When YAgO3 (space group R-3c, No. 167) is calculated with DFT (PBEsol), the average volume per atom is 12 Å3/atom.
When C14H8AuP6O2 (space group P-1, No. 2) (at 3 gigapascals) is calculated with r2SCAN+D3(BJ), the average volume per atom is 11 Å3/atom.
When Hf4Zr4Mo3WIr4 (space group P-43m, No. 215) (+3% (001) biaxial strain) is calculated with HSE06 hybrid DFT, the average volume per atom is 18 Å3/atom.
When NiAg5In4 (space group C2/m, No. 12) (+1.2% (001) biaxial strain) is calculated with DFT (PBEsol), the average volume per atom is 20 Å3/atom.